Calculated properties

crystal, space group, functional, result
Ti4SnSb, I4mm, r2SCAN, cell volume per atom 19.0 Å³ per atom
Sc8Fe2Rh, C2/m, r2SCAN, cell volume per atom 20.5 Å³ per atom
TiSnS4, P2/m, r2SCAN+rVV10, (ρλ)_max (worst transport axis) 602 ×10⁻¹⁶ Ω m²
C13H10FNO, P-1, HSE06, computed lowest direct bandgap 4.16 eV; computed E_g (with SOC) 4.06 eV